First-principles data

Task: estimate the r²SCAN result for an O atom (bonded to 2 In, 1 Ga and 1 Zn at 1.92 to 2.36 Å) in amorphous InGaZnO4 with a low mass density of 4.75 g cm⁻³ (non-defective cell, melt-quench realization 3) (remark: such values missed their lab check; a learned potential made the glass).
Answer: ¹⁷O NMR quadrupolar coupling parameter C_Q 3.44 MHz and ηQ 0.58

Q: What does LAK on r²SCAN geometries give for an O atom (bonded to 2 Ga and 2 Zn at 1.85 to 2.36 Å) in amorphous In-Ga-Zn oxide (In:Ga:Zn = 2:1:2) (defect-free, quenched sample 3) (remark: such values missed their lab check; a learned potential made the glass)?
A: The ¹⁷O NMR quadrupolar coupling parameter C_Q is 2.44 MHz.

Q: What does LAK on r²SCAN geometries give for an O atom (bonded to 3 In and 1 Ga at 1.88 to 2.39 Å) in amorphous In-Ga oxide (In:Ga = 3:1) (defect-free, quenched sample 2) (remark: such values missed their lab check; a learned potential made the glass)?
A: The ¹⁷O NMR quadrupolar coupling parameter C_Q is -2.82 MHz.